compound  space group  case  functional  remark  result  observed
Au  C2/m  (110) surface, 9.9 Å film  vdW-DF-cx  doubtful: it includes the strain energy of another functional's geometry  E_surf 1.14 J/m²  Au (fcc, Fm-3m): mean surface energy = 1.4 J/m²
Pd2NiAu  R-3m  (10-10) surface, 6.4 Å film  r2SCAN meta-GGA  -  mean nearest-neighbour distance 2.574 Å; extent of the slab's atomic coordinates along the surface normal 5.946 Å; closest atom–atom distance 2.407 Å  -
YScMn2CSi2  Cm  (010) surface, 9.2 Å film  optB88-vdW  -  D(E) averaged from about 0.2 eV below to about 0.2 eV above EF 0.702 states/eV per atom; spin polarization near EF 6.99 %; maximum spin magnetic moment on a single atom 2.711 μ_B  -
VRu2Ga  Fm-3m  neutral Ru-on-Ga antisite, 32-atom cell  HSE06 hybrid DFT  -  D(E) averaged from about 0.4 eV below to about 0.4 eV above EF 0.232 states/eV per atom  -